First-principles data

tungsten disilicide (WSi2) (space group I4/mmm), W excess of 0.2 at.% by r2SCAN + transition-state theory with r2SCAN vibrations (remark: this method missed its lab check on diffusion in compounds; a lower path may exist; uses lower magnetic states in which it wasn't relaxed; may not be converged with the cell's size) -> activation energy for net-transport (non-tracer) diffusion of W along the c axis at 300 °C 3.47 eV, log10 of the mass-transport (non-tracer) diffusion coefficient of W along the c axis in cm²/s at 100 °C -50.6, log10 of the mass-transport (non-tracer) diffusion coefficient of W along the c axis in cm²/s at 300 °C -34.3, log10 of the mass-transport (non-tracer) diffusion coefficient of W along the c axis in cm²/s at 400 °C -29.8, c-axis diffusion prefactor D_0 for net mass transport of W (non-tracer) 0.0002 cm²/s, activation volume for net-transport (non-tracer) diffusion of W along the c axis 0.34 atomic volumes